Calculated properties

| compound | case | functional | remark | result |
|---|---|---|---|---|
| V_N near the SiO2/Al0.25Ga0.75N interface on the polar faces of Al0.25Ga0.75N | 3.9 Å into the Al0.25Ga0.75N from interface 1, the metal face, (0001), of Al0.25Ga0.75N against SiO2, at a site bonded to 2 Al + 2 Ga | HSE06 hybrid DFT | one site in one model; includes a wider rearrangement of the stack; not converged with the cell's size; an unsure charge correction; this method missed its lab check | effective U for charge state +2 -0.10 eV |
| interstitial O near the interfaces of the HfO2/SiO2 stack on Si(001) | 0.6 Å on the Si side of interface 1, the top Si(001) face under SiO2, coordinated by 2 Si at charge 0 and by 2 Si at charge -2 | r2SCAN meta-GGA | one site in one model; its rebonding leaves an atom further out short of a bond; the defect moves or rebonds away from this site; not converged with the cell's size; its depth differs with its charge; the same calculation in HSE06 missed its lab check | effective U for charge state -1 -2.13 eV |
| C_Si near the interface of SiO2 on polar 4H-SiC faces, structure model 3 | depth 3.2 Å in 4H-SiC from interface 1, Si-face (0001) 4H-SiC/SiO2, 4-fold C-coordinated site | HSE06 hybrid DFT | one site in one model; this method missed its lab check | effective U for charge state 0 2.95 eV |
| N_O near the a-HfO2/a-InGa3Zn2O8 interface | d = 0.6 Å from interface 1 into a-InGa3Zn2O8, first shell 1 Ga / 1 Hf / 1 Zn | TASK | one site in one model; includes a wider rearrangement of the stack; not converged with the cell's size; an unsure charge correction; the same calculation in HSE06 missed its lab check | effective U for charge state +4 -0.82 eV |
| O vacancy in the interfacial region of orthorhombic HfO2(100) on amorphous Al2O3 | 5.1 Å deep in the a-Al2O3 layer measured from interface 2, bonded to 3 Al | HISS | one site in one model; a lower structure may be missing; the same calculation in HSE06 missed its lab check | effective U for charge state +1 -0.11 eV |
| interstitial H near the interface of ZrO2/SiO2 on Si(001) | 2.4 Å into the amorphous ZrO2 from interface 2, the first interface of SiO2 with ZrO2, bonded to 1 O at charge +1, bonded to 2 Zr at charge -1 | TASK | one site in one model; the H stays a proton, with its electrons on the stack's own atoms; not converged with the cell's size; the same calculation in HSE06 missed its lab check | effective U for charge state 0 -1.34 eV |
| Ge vacancy near the SiO2 interface with fully relaxed (001)-oriented Si0.25Ge0.75 | at a depth of 9.0 Å in the Si0.25Ge0.75 from interface 2, with 3 Ge + 1 Si as nearest neighbors | r2SCAN meta-GGA | one site in one model; a nearby site is lower; a lower state of another sort isn't counted; not converged with the cell's size; the same calculation in HSE06 missed its lab check | effective U for charge state +1 0.34 eV; effective U for charge state 0 0.30 eV; effective U for charge state -1 0.18 eV; effective U for charge state -2 0.47 eV |
| interface-adjacent H interstitial in the Si3N4/GaN(1-100) heterostructure | amorphous Si3N4 layer, 0.8 Å away from interface 2, bonded to 1 nitrogen when the charge is +1, and to 1 gallium and 1 silicon when it is -1 | HISS | one site in one model; the same calculation in HSE06 missed its lab check | effective U for charge state 0 -3.18 eV |
| Si vacancy near the interface of an Al2O3 layer on 4H-SiC(0001) | 0.8 Å into 4H-SiC from interface 1, the Si face (0001) against Al2O3, site bonded to 3 C + 1 O | HSE06 hybrid DFT | one site in one model; the defect moves or rebonds away from this site; includes a wider rearrangement of the stack; not converged with the cell's size; a broken-symmetry spin state; this method missed its lab check | effective U for charge state -2 -1.06 eV |
| interstitial H near the interface of nitrided SiO2 on Si(110) | site in a-SiO2 at 5.1 Å from interface no. 2, bound to 1 O in the +1 state and to 1 Si in the -1 state | HSE06 hybrid DFT | one site in one model; its depth differs with its charge; this method missed its lab check | effective U for charge state 0 -1.90 eV |
| interstitial H near the interface of Si4O5N2 on Si(001) | 1.3 Å into the Si from interface 1, bonded to 1 N at charge +1, bonded to 1 Si at charge -1 | HSE06 hybrid DFT | one site in one model; its rebonding leaves an atom further out short of a bond; its depth differs with its charge; this method missed its lab check | effective U for charge state 0 -0.92 eV |
| interstitial Ag near the interface of amorphous HfO2 on amorphous InGaZn4O7 | 3.7 Å into the amorphous InGaZn4O7 from interface 2, bonded to 4 O at charge +5, bonded to 3 O + 3 Zn at charge +1 | HISS | one site in one model; includes a wider rearrangement of the stack; involves a charge at which the stack's own anions bond to each other; the defect moves or rebonds away from this site; not converged with the cell's size; its depth differs with its charge | effective U for charge state +4 -0.15 eV |
| interstitial O near the interface of amorphous HfO2 on amorphous InGaZnO4 | 0.8 Å into the amorphous InGaZnO4 from interface 2, bonded to 1 Hf + 1 In + 1 O at charge +1, bonded to 1 Ga + 2 Hf at charge -2 | r2SCAN meta-GGA | one site in one model; includes a wider rearrangement of the stack; the defect moves or rebonds away from this site; not converged with the cell's size; its depth differs with its charge; the same calculation in HSE06 missed its lab check | effective U for charge state -1 -1.66 eV |
| near-interface V_Ga for Si3N4 on polar-face Al0.25Ga0.75N | site 0.7 Å inside Al0.25Ga0.75N from interface 1, where the metal face (0001) of Al0.25Ga0.75N meets Si3N4, with 4 N nearest neighbours | HSE06 hybrid DFT | one site in one model; includes a wider rearrangement of the stack; this method missed its lab check | effective U for charge state +1 1.99 eV; effective U for charge state 0 -1.05 eV |
| an N vacancy near the interface of HfO2 on GaN(0001) | 0.9 Å into the GaN from interface 2, the N face, (000-1), of GaN against HfO2, at a site bonded to 3 Ga + 1 Hf | HSE06 hybrid DFT | one site in one model; the defect moves or rebonds away from this site; includes a wider rearrangement of the stack; this method missed its lab check | effective U for charge state +2 -0.10 eV; effective U for charge state +1 -0.11 eV |
| near-interface Ga vacancy, Al2O3 on (110) In0.5Ga0.5As | in In0.5Ga0.5As, 9.1 Å off interface 2, lower face (110) of In0.5Ga0.5As against Al2O3, bonded to 4 As | TASK | one site in one model; the same calculation in HSE06 missed its lab check | effective U for charge state -2 0.28 eV |